Computed values

When one N atom replacing one O atom in amorphous In-Ga oxide (In:Ga atomic ratio 1:1) (site average) is calculated with DFT-HSE06 (remark: a learned potential made the glass; not checked against measurements, and a related check on crystals missed), the trap level E_t − E_v (+/-) is 1.92 eV.
We ran RPBE//rev-vdW-DF2 on AlH2Cl* dissociation to AlHCl* + H* at the (110) surface of molybdenum and found that its activation barrier relative to the adsorbed reactant is 0.03 eV and its TS energy vs. gas-phase reactant is -2.55 eV.